Simulation summary

Within LDA, InGaBN₃ in P6₃/m, No. 176 (remark: doubtful: it includes the strain energy of another functional's geometry) is found to have a mixing enthalpy with respect to P63/mcm InB₂N₃ and P63/mcm InGa₂N₃ of -12.17 meV/atom.
A V_As× center in ordered AlP₀.₅As₀.₅ in P3m1, No. 156 (calculated in a cell of 36 atoms) was studied in HSE, where its total spin moment per cell equals 1 μB and its largest atomic spin magnetic moment equals 0.044 μB.
The (100) surface of InGa2As3 in Imm2 (8.1 Å film) was studied in LDA, where its mean nearest-neighbor separation equals 2.454 Å, its height difference between the highest and lowest nuclei in the film equals 6.730 Å and its shortest interatomic contact equals 2.414 Å.
Within GGA-PBEsol, Ta2NbN3 in P-62c is found to have a density of states within about 0.4 eV of the Fermi energy of 0.115 states/eV per atom.